Simulation summary

HSEsol predicts that Rh5Ni3 [#119] (in the Co5Ni3 lattice) has a density of electronic states g(E) within roughly 0.2 eV on either side of the Fermi level of 1.002 states/eV per atom.
DFT-HSE06 gives BaCaPb [#62] (under 3 GPa pressure) a computed lowest direct bandgap of 0.638 eV.
DFT-r2SCAN gives Ti3CoPd2Ge3 [#38] ((001) in-plane biaxial strain of +1%, no out-of-plane cell relaxation) a computed bandgap of 0.0 eV.
DFT-r2SCAN predicts that HfRh5 [#65] (-0.5% (001) biaxial strain) has a density of electronic states g(E) within roughly 0.2 eV on either side of the Fermi level of 1.078 states/eV per atom, a strain energy per atom of 0.833 meV atom⁻¹ and an average of the two in-plane principal stresses (tension taken as positive) of -1.912 GPa.
DFT-r2SCAN gives kesterite CZTSe [#82] ([100], [001] shear strain component = +1.5%) an average nearest-neighbor distance of 2.439 Å, a d_min(Zn–first shell) of 2.458 Å and a maximum distance from Zn to its first-shell neighbors of 2.468 Å.
evGW@r2SCAN predicts that AlHfTaO6 [#102] (in the AlGeTaO6 lattice) has a computed bandgap of 5.3 eV.
SOGGA gives Mn3Ge [P63/mmc] (at 4 GPa) a volume per atom of 11 A^3/atom.
DFT-r2SCAN predicts that ScPt2Al [#225] has a density of electronic states g(E) within roughly 0.2 eV on either side of the Fermi level of 0.415 states/eV per atom and an average Fermi velocity of 7.766 10⁵ m/s.